DFT results

Crystal; Symmetry; Case; Theory; Result; measured
Ni2GaOF5; I41md; -; r²SCAN+U; "density 5.05 g/cm3; decomposition energy ΔEd (compound minus competing phases) 52 meV/atom"; -
CrV2O6; P42nm, tetragonal; -; r²SCAN+U; "density 4.73 g/cm3; decomposition energy ΔEd (compound minus competing phases) 40 meV/atom"; -
BaMnVF6; R3, rhombohedral; -; PBE; "density 4.11 g/cm3; decomposition energy ΔEd (compound minus competing phases) 123 meV/atom; cohesive energy 4.88 eV per atom"; -
NaOsO3; P21/m; -; r2SCAN; "density 8.00 g/cm3; decomposition energy ΔEd (compound minus competing phases) -60 meV/atom; cohesive energy 4.99 eV per atom"; -
NaSr4Sb3O12; P21/c, monoclinic; -; r2SCAN; "density 5.78 g/cm3; decomposition energy ΔEd (compound minus competing phases) 15 meV/atom; cohesive energy 4.87 eV per atom"; NaSr4Sb3O12 (cubic): density = 5.52 g/cm³
Na2CrOsO6; R-3, rhombohedral; -; r2SCAN; "density 6.03 g/cm3; decomposition energy ΔEd (compound minus competing phases) 55 meV/atom; cohesive energy 4.80 eV per atom; density of states at the Fermi level 0.25 per eV per atom"; -
Ra2BaTeO6; Fm-3m, cubic; -; r2SCAN; "density 7.64 g/cm3; decomposition energy ΔEd (compound minus competing phases) -16 meV/atom; cohesive energy 4.85 eV per atom"; -
α-tantalum oxide phosphate; -; -; r2SCAN; "density 5.84 g/cm3; decomposition energy ΔEd (compound minus competing phases) 20 meV/atom; cohesive energy 6.44 eV per atom"; -
CsTl2CrTe3; Pm, monoclinic; -; r2SCAN; "density 5.71 g/cm3; decomposition energy ΔEd (compound minus competing phases) 61 meV/atom; cohesive energy 2.73 eV per atom"; -
Nb7Si2O11; P-3m1, trigonal; -; PBEsol; "density 6.60 g/cm3; density of states at the Fermi level 0.20 per eV per atom"; -
TiTaB3; Cmcm, orthorhombic; -; PBE; "density 8.94 g/cm3; decomposition energy ΔEd (compound minus competing phases) 15 meV/atom; cohesive energy 7.39 eV per atom; density of states at the Fermi level 0.16 per eV per atom"; -
PrSn3; Pm-3m; -; PBE; "density 7.45 g/cm3; decomposition energy ΔEd (compound minus competing phases) 0 meV/atom; density of states at the Fermi level 0.66 per eV per atom"; -
BaZrF6; Cmme; -; PBE; "density 4.57 g/cm3; decomposition energy ΔEd (compound minus competing phases) 13 meV/atom; cohesive energy 5.72 eV per atom"; -
AgVCl4; Imma; -; r²SCAN+rVV10; "density 3.39 g/cm3; decomposition energy ΔEd (compound minus competing phases) 43 meV/atom; cohesive energy 3.53 eV per atom"; -
Ba2La2Ag3O8; I4/mmm; -; r2SCAN; "density 6.94 g/cm3; decomposition energy ΔEd (compound minus competing phases) 5 meV/atom; cohesive energy 5.02 eV per atom; density of states at the Fermi level 0.12 per eV per atom"; -
Li3BaCuSe3; Pmm2, orthorhombic; -; r²SCAN+rVV10; "density 4.72 g/cm3; decomposition energy ΔEd (compound minus competing phases) 28 meV/atom; cohesive energy 3.82 eV per atom"; -
LiMnCl3; P6322, hexagonal; -; r²SCAN+U; "density 2.80 g/cm3; decomposition energy ΔEd (compound minus competing phases) 32 meV/atom"; -
TlPdF3; Pm-3m; -; r2SCAN; "density 7.68 g/cm3; decomposition energy ΔEd (compound minus competing phases) -45 meV/atom; cohesive energy 3.44 eV per atom"; density = 7.67 g/cm³ (perovskite, X-ray)
LaZnGe; P63/mmc, hexagonal; -; PBE; "density 6.56 g/cm3; decomposition energy ΔEd (compound minus competing phases) 8 meV/atom; cohesive energy 3.72 eV per atom; density of states at the Fermi level 0.77 per eV per atom"; -
15R-ZnS; R3m; -; PBE; "density 4.01 g/cm3; decomposition energy ΔEd (compound minus competing phases) -541 meV/atom; cohesive energy 2.90 eV per atom"; ZnS (phase not stated): density = 4.079 g/cm³ (300 K), cohesive energy = 3.16 eV per atom
Ti3Co5B2; P4/mbm, tetragonal; no spin; r2SCAN; "density 7.19 g/cm3; cohesive energy 5.48 eV per atom; density of states at the Fermi level 0.452 per eV per atom"; -
shandite-type Rh3Pb2Se2; -; -; r2SCAN; "density 10.42 g/cm3; decomposition energy ΔEd (compound minus competing phases) -2 meV/atom; cohesive energy 4.25 eV per atom; density of states at the Fermi level 0.41 per eV per atom"; density = 10.76 g/cm³ (X-ray density)
K2AlIO6; Fm-3m; -; PBE; "density 4.63 g/cm3; decomposition energy ΔEd (compound minus competing phases) 195 meV/atom; cohesive energy 3.81 eV per atom; density of states at the Fermi level 0.08 per eV per atom"; -
Rb2LaSbS4; Cm, monoclinic; -; r2SCAN; "density 3.88 g/cm3; decomposition energy ΔEd (compound minus competing phases) 56 meV/atom; cohesive energy 3.94 eV per atom"; -